Simulation summary

HSE06-D3(BJ)//r2SCAN+rVV10 gives the reaction O-Sb(OEt)2* + O → O-Sb(OEt)(OCHMe)* + OH (hydrogen abstraction by a radical; following O-H* + Sb(OEt)3 → O-Sb(OEt)2* + EtOH; the grafted Sb is bonded to one O of the surface) on low-cristobalite SiO2(101) with 4.9 single silanol groups per square nanometre (in-plane supercell area 1.63 nm²) (remark: not checked against measurements) an overall reaction energy, from separated reactants to separated products of -0.37 eV.

optB88-vdW//rev-vdW-DF2 predicts that Ir(100): cyclo[CCHCHCH(O)CHCH]* → cyclo[CCCHCH(O)CHCH]* + H* (remark: not checked against measurements) has a reaction energy with each species adsorbed separately of 0.02 eV.

rev-vdW-DF2 gives the elementary step CH2C(O)CHC(C)O* + * → CH2C(O)CHCO* + C* on Rh(100) (remark: not checked against measurements) a reaction energy with each species adsorbed separately of -1.03 eV.

RPBE//rev-vdW-DF2 gives the dissociation of adsorbed CH2OH into adsorbed CHOH and H on the Al/Ru-terminated RuAl(110) surface (remark: not checked against measurements) a reaction energy with each species adsorbed separately of -0.55 eV.

optB88-vdW//rev-vdW-DF2 gives *CH3CH2I → *CH3CHI + *H on Mo(110) predosed with oxygen to 10.7 atoms nm⁻² (slab cell with a surface area of 1.12 nm²) (remark: not checked against measurements; the layer rearranges into a higher form than its reference, and a lower one may exist; an adsorbed state may be short-lived; the layer rearranges into a lower form than its reference; the layer has a lower arrangement that the search missed) a reaction energy with each species adsorbed separately of 0.48 eV.